DFT results

revTPSS gives cubic Sr$_{6}$ZrO$_{8}$ (Fm$\bar{3}$m, #225) (remark: doubtful: it includes the strain energy of another functional's geometry) a formation energy from the elements of -2.95 eV/atom.
DFT-LDA gives tetragonal BaHgBiH (P4/nmm, #129) a formation energy from the elements of -0.65 eV/atom.
rMS-RPBEl predicts that Ag2GeSiSe4 (Fmm2) has a formation energy from the elements of -0.14 eV/atom.
HSE06 hybrid DFT gives tetragonal TaAl$_{2}$W$_{3}$ (P4/mmm, #123) a formation energy from the elements of 0.12 eV/atom.
r²SCAN+D3(BJ) predicts that monoclinic Bi$_{2}$AsP$_{5}$S$_{12}$ (Pm, #6) has a formation energy from the elements of -0.17 eV/atom.
PET-OMAD-S (machine-learned potential) gives orthorhombic Mg$_{4}$SnS$_{3}$Se$_{2}$ (Imm2, #44) a formation energy from the elements of -1.16 eV/atom.
SCAN predicts that Cs2Te5 (C2/m) (remark: doubtful: it includes the strain energy of another functional's geometry) has a formation energy from the elements of -0.67 eV/atom.
r2SCAN meta-GGA predicts that CaRu2P2 (I4/mmm) has a formation energy from the elements of -1.03 eV/atom.